compound & case & theory & remark & log10 of the ratio of the uptake rate on Ru(0001) to that on SiOCH at 150 °C & log10 of the ratio of the uptake rate on Ru(0001) to that on SiOCH at 250 °C & log10 of the ratio of the uptake rate on Ru(0001) to that on SiOCH at 350 °C \\
\hline
bare Ru(0001) versus methylated amorphous SiO2 (a model of SiOCH), with 2.8 Si-CH3 and 1.4 OH per nm² & initial uptake of bis(2,4-dimethylpentadienyl)ruthenium after the inhibitor acetylacetone (enol) (100 Pa; a full layer wherever it stays), precursor at 10 Pa & transition-state theory on rev-vdW-DF2//r2SCAN+rVV10 (no better than guessing on published processes) & this method missed its lab check on sticking probabilities; first steps on ideal surfaces, not a film's selectivity; one patch of a glass that a learned potential made; the slab may have a lower form; this approach missed its lab check on selectivity; uptake on Ru(0001) may be too high; uptake on SiOCH may be too low & 0.7 & 0.2 & -0.2 \\